DFT results

Compound; Space group; System; Functional; Remark; Hole mass (harmonic mean over directions) [m_e]
rhombohedral Bi₂SbGaS₆; R3m; pressurized to 1.5 GPa; r²SCAN+D3(BJ); -; 0.553
triclinic C₆H₁₂Se₂; P1̄; -; r²SCAN+D3(BJ); doubtful; 4.101